DFT results

Si(001)-(2×1)-H surface with SB steps (unrebonded), reaction SnCl4(g) + H* → SnCl3* + HCl(g) (exchange with a surface group; the two bonds swap partners) at a surface Si atom at a step's edge, 4.73 nm² surface cell / transition-state theory on HSE06-D3(BJ)//r2SCAN+rVV10 (remark: not checked against measurements) / log10 of the rate of crossing the barrier in s⁻¹ (from the gas at 1 Torr, per free site, 400 °C): -6.2 / log10 of the rate of crossing the barrier in s⁻¹ (from the gas at 1 Torr, per free site, 600 °C): -4.2 / log10 of the rate of crossing the barrier in s⁻¹ (from the gas at 1 Torr, per free site, 800 °C): -2.9 / log10 of the rate of crossing the barrier in s⁻¹ (from the gas at 1 Torr, per free site, 1000 °C): -2.0 / log10 of the rate constant of crossing the barrier in s⁻¹ (from the adsorbed state, 400 °C): 1.6 / log10 of the rate constant of crossing the barrier in s⁻¹ (from the adsorbed state, 600 °C): 4.2